When cubic PbVO3 in Pm-3m (spins alternating (110) planes) is calculated with DFT-PBE, the net magnetic moment μ is 0.0 μB per atom. When Fe3Pt2Ni3 in P4mm is calculated with DFT-PBE, the net magnetic moment μ is 1.4 μB per atom. We ran DFT-PBEsol on rock-salt cerium monotelluride (biaxially strained by +1.5% in the (001) plane) and found that its net magnetic moment μ is 0.5 μB per atom. When Mn6SbFeO12 in Cm is calculated with DFT-r2SCAN, the net magnetic moment μ is 1.4 μB per atom. When SbFeO2F2 in C2/c (P = 2 GPa) is calculated with DFT-r2SCAN, the net magnetic moment μ is 0.0 μB per atom. We ran DFT-PBEsol on Cr2Nb2C3 in I4/mmm and found that its net magnetic moment μ is 0.2 μB per atom. When Mn3FePd3Ni in Imm2 (-1.5% [100] uniaxial strain) is calculated with DFT-PBE (remark: not the ground state), the net magnetic moment μ is 2.0 μB per atom. We ran DFT-PBEsol on TiNbW2Co8 in P3m1 ((11-20)-plane biaxial strain: +2.25%, cell clamped out of plane) and found that its net magnetic moment μ is 0.2 μB per atom. When Pd3PtGe2V2 in Pm is calculated with RPBE, the net magnetic moment μ is 0.3 μB per atom. When LiRu3Si2 in P6/mmm is calculated with SCAN, the net magnetic moment μ is 0.4 μB per atom. We ran DFT-PBEsol on Na2CoNiO4 in P-3m1 (biaxially strained by -1.6% in the (0001) plane) and found that its net magnetic moment μ is 0.1 μB per atom. We ran DFT-PBEsol on Ni2PCl in P3m1 (on the lattice of Mn2PCl) and found that its net magnetic moment μ is 0.2 μB per atom.